DFT results

r2SCAN predicts that a suspended (10-10)-oriented film, 3 nm in thickness, of Al3 Pd2 in P-3m1 (25 atomic layers thick, Al-terminated top and bottom, current in the [1-210] direction at 300 K) (remark: not checked against measurements) has a ballistic Landauer conductance per width of 18.2 G₀/nm, a ballistic conductance normalised to cross-sectional area of 0.471 ×10¹⁵ S/m², a ballistic conductance per unit area relative to bulk of 0.875 and a bulk-normalized conductivity (CRTA, same τ as bulk) of 0.747.